Simulation summary

Q: What does r2SCAN+D3(BJ)-ATM give for SrGa$_{4}$O$_{7}$ (space group C2/c, no. 15) (+1.5% uniaxial strain along [010])?
A: The strain energy is 1.213 meV per atom and the σ (uniaxial, tension positive) is 1.854 GPa.